Computed values

## (001)-oriented B1 InN surface, 9.3 Å film
PBEsol results
remark: doubtful
average DOS within approximately ±0.2 eV of the Fermi level: 0.065 states/eV per atom

## ScInN₂ (space group P1̄), V_Sc⁰ center (site 1 of 2), 24-atom cell
LDA results
remark: doubtful: the moment doesn't fit the electron count, so bands are partly filled on this k-mesh
total magnetic moment per cell: 1.77 μB
maximum local spin moment: 0.272 μB

## beta1-Ni₃Si, Si_Ni⁰ center, 32-atom cell, Si-rich
PBEsol results
formation energy: -0.69 eV

## (112̄0)-oriented GeSi₂C₂Sn surface (space group P3m1), 7.0 Å film
r2SCAN results
mean NN distance: 1.970 angstrom
geometric slab thickness excluding atomic radii: 6.560 angstrom
shortest nearest-neighbor distance: 1.759 angstrom

## MgZnSi₂N₄ (space group Pc)
PBEsol results
Zn–neighbour distance averaged over the 4 closest atoms: 2.049 angstrom
Mg–neighbour distance averaged over the 4 closest atoms: 2.079 angstrom

## Ru, (101̄0) slab, about 9 Å thick, with Mo for the outermost Ru
LDA results
average DOS within approximately ±0.2 eV of the Fermi level: 1.058 states/eV per atom

## GeSi₃ (space group P4̄m2), V_Ge⁰ center, 64-atom cell, Si-rich
PET-OMat-S (machine-learned potential) results
formation energy: 3.43 eV

## (112̄0)-oriented BaPbH₆ surface (space group R3̄m), 3.6 Å film
WC results
IP: 4.39 eV

## Zn₆Te₂S₃Se (space group Pmm2)
PBEsol results
electron band mass: 0.12 m₀

## Ge₂SbGaTe₅ (space group P3m1), V_Te⁰ center (next to 6 Ge), 36-atom cell
LDA results
average DOS within approximately ±0.4 eV of the Fermi level: 0.331 states/eV per atom

## TaNbAsP (space group Imm2), Sb_As center, 1 in 9
PET-OMAD-S (machine-learned potential) results
substitution energy: 1.52 eV

## (112̄0)-oriented Al₂NP surface (space group P3m1), 8.7 Å film
revPBE+D3(BJ) results
EA: 3.92 eV

## stishovite (SiO2) (space group P42/mnm), (110) surface, 9.0 Å film
HSE06@PBE results
IP: 9.13 eV
experiment: SiO2 (amorphous): ionisation energy 9.4 eV

## (101)-oriented BaCr₂As₂ surface (space group I4/mmm), 7.6 Å film
r2SCAN results
remark: not the ground state
total magnetic moment per atom: 0.73 μB per atom

## (110)-oriented VFeCoAl surface (space group F4̄3m), 7.9 Å film
LDA results
calculated energy gap: 0.00 eV

## HfZrSe₃Te (space group Pm), two-dimensional crystal, 1 layer
PBEsol results
work function Φ: 4.97 eV

## (101)-oriented rutile SnO₂ surface (space group P4₂/mnm), 10.8 Å film
HSE06@PBE results
calculated lowest direct band-gap energy E_dir: 1.993 eV
experiment: SnO2 (P42/mnm): band gap 3.7 eV (n-type)

## (112̄0)-oriented Ge₅Si₂C₃ surface (space group R3m), 6.9 Å film
LDA results
calculated energy gap: 0.17 eV

## SnPtSe₄ (space group P2/m), two-dimensional crystal, 2 layers
PBE+D3(BJ) results
EA: 4.63 eV

## (010)-oriented MgLa₆In surface (space group Cm), 5.6 Å film
PBE results
average DOS within approximately ±0.2 eV of the Fermi level: 1.758 states/eV per atom

## Sc₂AlN₃ (space group C2/m)
MACE-MPA-0 (machine-learned potential) results
G_H: 142.7 GPa
VRH-averaged elastic modulus E: 351.7 GPa

## HfTi₃N₄Cl₄ (space group Cmm2)
PBE+D3(BJ) results
E_f: -1.70 eV per atom

## Ti4AlN3 (space group P63/mmc), Ge substituting for Al, 25% Ge
PBE results
remark: doubtful
total magnetic moment per cell: 0.255 μB
maximum local spin moment: 0.038 μB

## Na₂Au₂PbGe (space group Cm), V_Na⁰ center (site 2 of 2), 24-atom cell
PBE results
average DOS within approximately ±0.4 eV of the Fermi level: 0.332 states/eV per atom

## Mn₂CoNi (space group P4/mmm)
PET-OMat-S (machine-learned potential) results
second-order elastic constant C44: 101.5 GPa
VRH Poisson's ratio: 0.309
polycrystalline longitudinal sound velocity: 5.828 km s⁻¹
S-wave velocity of the polycrystalline material: 3.066 km s⁻¹
Debye temperature from elastic constants: 445.2 K

## KFeSe₂ (space group C2/c), Cd_Fe center, 1 in 8
PBEsol results
total magnetic moment per cell: 4.014 μB
maximum local spin moment: 2.871 μB

## (010)-oriented Hg₂ZnTe₃ surface (space group Imm2), 20.6 Å film
HSE06 results
calculated energy gap: 1.02 eV

## ScIn₂Al₃N₆ (space group P31m), V_In⁰ center, 36-atom cell, from the pure elements
PBE results
remark: doubtful: it includes the strain energy of another functional's geometry
formation energy: 5.50 eV

## (112̄0)-oriented InGaPSb surface (space group P3m1), 8.5 Å film
PBE+D3(BJ) results
calculated lowest direct band-gap energy E_dir: 0.977 eV

## Sn2Ge2S3Te (space group Pm)
PBEsol results
electron band mass: 0.35 m₀

## Al5PAs4 (space group I-4), (100) surface, 13.4 Å film
PBEsol results
IP: 4.83 eV

## AgP₂ (space group P2₁/c)
PBE results
remark: doubtful: it includes the strain energy of another functional's geometry
E_f: -0.02 eV per atom
experiment: formation enthalpy -44.8 kJ/mol (298 K, relative to white phosphorus)